r2SCAN+U predicts that Mn3BiO8 (No. 212) has a width of the fully spin-polarized energy window below the VBM of 0.18 eV and an opposite-spin conduction band edge above the CBM of 1.76 eV.

DFT-r2SCAN gives Ti4CuAlN2 (P-6m2) an average Bader charge of Ti of 1.42 e, an average Bader charge of Cu of -1.07 e, an average Bader charge of Al of -0.84 e and an average Bader charge of N of -1.88 e.

DFT-HSE06 predicts that Fe3Mo (No. 123) has a theoretical electronic band gap of 0.00 eV.

DFT-r2SCAN gives ZnIn14Sn (P4/mmm) an imaginary part of the interband dielectric function at 3 eV of 4.3 and an imaginary part of the interband dielectric function at 5 eV of 0.87.

DFT-r2SCAN gives Zr2Ir3Ga (P63/mmc) an E_f of -0.86 eV per atom.

r2SCAN+U gives K2PuF7 (C2/c) an average volume per atom of 14.9 Å3/atom.

DFT-r2SCAN gives RhNbGe (No. 187) an occupation n_4d per Nb atom of 4.2, a DOS-weighted average of E − EF over occupied Nb 4d states of -2.75 eV, an occupation n_4d per Rh atom of 8.3, a DOS-weighted average of E − EF over occupied Rh 4d states of -3.29 eV, an occupation n_4s per Ge atom of 1.3 and a DOS-weighted average of E − EF over occupied Ge 4s states of -9.58 eV.

DFT-r2SCAN predicts that Ga2Ir3Fe3 (No. 47) has an average volume per atom of 13.3 Å3/atom.